DFT results

Boltzmann equation in r2SCAN+U, with O's mass set to 300 gives AsNiO3 (P-31m) (temperature: 300, mass of: O, mass: 300.0) (remark: without scattering by spins) a lattice thermal conductivity along the b axis at 300 K (BTE, r2SCAN+U) with the atomic mass of one element modified of 7.04 W m⁻¹ K⁻¹ and a lattice thermal conductivity along the c axis at 300 K (BTE, r2SCAN+U, one element's mass altered) of 4.53 W m⁻¹ K⁻¹.